- Sc2TaBC [C2]: PET-OMat-S (machine-learned potential) bulk modulus 114 GPa
- HfTiCrIr [I4/mmm]: PBEsol bulk modulus 184 GPa
- Lu4SiCCl4 [P2/m]: SevenNet-l3i5+D3(BJ) (machine-learned potential) bulk modulus 40 GPa
- Pd2Pt2Ni4SiGe3 [Pm]: MACE-MPA-0 (machine-learned potential) bulk modulus 162 GPa
- Ga2Se2Te [I41md]: PBEsol bulk modulus 23 GPa
- KHBr2 [I4/mcm]: r2SCAN bulk modulus 14 GPa
- ordered CdS0.5Se0.5 [I-42d]: PET-OMat-S+D3(BJ) (machine-learned potential) bulk modulus 54 GPa
- SrCaNH [Imma]: r2SCAN bulk modulus 52 GPa